First-principles data

Cs4BiVCl12 (space group P-3m1, trigonal)
functional: PBE
magnetization M: 0.0 Bohr magnetons per atom

YSc2Ga3N6 (space group Cm)
functional: PBEsol
mass per unit volume: 5.895 g/cm^3
mean NN distance: 2.080 Å
lattice constant a: 16.27 Å
cell length b: 3.177 Å
c lattice constant: 5.418 Å
β (conventional cell): 108.3 deg